{"formula": "hexagonal GaAuO2", "sg": "P6_3/mmc", "case": "(10-11) surface", "xc": "r2SCAN", "remark": "may be polar", "surface energy [J/m2]": 1.14}
{"formula": "monoclinic ordered NbGaGe0.5Si0.5", "sg": "Pm", "case": "(21-4) surface", "xc": "r2SCAN", "surface energy [J/m2]": 1.69}
{"formula": "tetragonal Os4Ac3Ge13", "sg": "I-4m2", "case": "(001) surface", "xc": "r2SCAN", "remark": "perhaps lowered by a distortion", "surface energy [J/m2]": 0.91}
{"formula": "hexagonal Ta2TiN3", "sg": "P6_3/mmc", "case": "(20-21) surface", "xc": "r2SCAN", "surface energy [J/m2]": 2.41}
{"formula": "hexagonal Tc3W", "sg": "P6_3/mmc", "case": "(0001) surface", "xc": "r2SCAN", "surface energy [J/m2]": 2.41}
{"formula": "orthorhombic V2TeO7", "sg": "P2_12_12_1", "case": "(110) surface", "xc": "r2SCAN", "remark": "perhaps lowered by a distortion", "surface energy [J/m2]": 0.35}
{"formula": "ZnMn3Al8O16", "sg": "P-4m2", "case": "(211) surface", "xc": "r2SCAN+U", "remark": "may be polar", "surface energy [J/m2]": 1.81}
{"formula": "trigonal Cr6CaTe13O36", "sg": "P3", "case": "(10-12) surface", "xc": "r2SCAN", "remark": "may be polar", "surface energy [J/m2]": 0.42}
{"formula": "inverse spinel Al2NiO4", "sg": "Imma", "case": "(103) surface", "xc": "r2SCAN", "surface energy [J/m2]": 1.95}
{"formula": "orthorhombic Sm3Si2B12", "sg": "Cmmm", "case": "(151) surface", "xc": "r2SCAN", "surface energy [J/m2]": 1.14}
{"formula": "monoclinic Ti2PbO6", "sg": "C2/m", "case": "(20-1) surface", "xc": "r2SCAN", "surface energy [J/m2]": 0.94}
{"formula": "trigonal GeTe3", "sg": "P-3m1", "case": "(21-30) surface", "xc": "r2SCAN+rVV10", "surface energy [J/m2]": 0.36}
{"formula": "trigonal WTaHf3Si3N", "sg": "P-31m", "case": "(2-1-12) surface", "xc": "r2SCAN", "surface energy [J/m2]": 2.24}
{"formula": "tetragonal Au4Ag", "sg": "I4/m", "case": "(231) surface", "xc": "r2SCAN", "surface energy [J/m2]": 0.98}
{"formula": "NiSi3P4", "sg": "I-42m", "case": "(103) surface, no spin", "xc": "r2SCAN", "surface energy [J/m2]": 1.03}
{"formula": "monoclinic ThTe3", "sg": "P2_1/m", "case": "(001) surface", "xc": "r2SCAN+D4", "surface energy [J/m2]": 0.12}